DFT results

With DFT (PBE), we obtain for Al₂In₂O₈Si (No. 12) a mean electron effective mass of 0.32 electron masses.
Calculations on Cu₃NbS₃Se (No. 160) with DFT (PBE) yield a mean electron effective mass of 1.23 electron masses.